HSE06 gives Na4ZnMnO6 (C2) a calculated band gap Eg of 0.76 eV.
HSE06 predicts that monoclinic Ag2Ga2STe3 (C2, no. 5) has a calculated band gap Eg of 1.44 eV.
r2SCAN gives monoclinic O2Se2SnSr2 (C2/m, no. 12) a calculated band gap Eg of 2.30 eV.
HSE06 predicts that monoclinic Cl2H2Mg (C2/m, no. 12) has a calculated band gap Eg of 7.64 eV.
HSE06 gives orthorhombic C4H11Br2N (Pnma, no. 62) a calculated band gap Eg of 5.51 eV.
HSE06 predicts that orthorhombic As2La4O3S6 (Iba2, no. 45) has a calculated band gap Eg of 2.72 eV.
r2SCAN+rVV10 gives tetragonal At2Cs4O (I4/mmm, no. 139) a calculated band gap Eg of 0.97 eV.
r2SCAN predicts that Ba5Sr2Ca12 (P-1) has a calculated band gap Eg of 0.00 eV.
HSE06 predicts that sorensenite (Na4Be2SnSi6O18·2H2O) has a calculated band gap Eg of 6.15 eV.
HSE06 predicts that CrAu8In2 (Immm) has a calculated band gap Eg of 0.00 eV.
HSE06 gives triclinic BrCl6OsRb2 (P-1, no. 2) a calculated band gap Eg of 0.89 eV.
HSE06 predicts that LaY2PuO8 (Cmmm) has a calculated band gap Eg of 2.14 eV.